{"compound": "SnS", "system": "two-dimensional (2D) nanosheet, constrained to the PbS lattice", "method": "GGA-PBEsol", "mean nearest-neighbor separation [Å]": 2.539, "distance between the outermost atomic planes [Å]": 2.702, "⟨dNN⟩ (Sn site, 5-fold coordination) [Å]": 2.869}
{"compound": "Zr2Fe3Ge", "space_group": "P63/mmc", "system": "-3.6% biaxial strain in the (0001) plane, other dimensions held", "method": "DFT-LDA", "mean nearest-neighbor separation [Å]": 2.472, "shortest bond length from Ge to its first coordination sphere [Å]": 2.430, "distance from germanium to the furthest atom in its first coordination sphere [Å]": 2.430}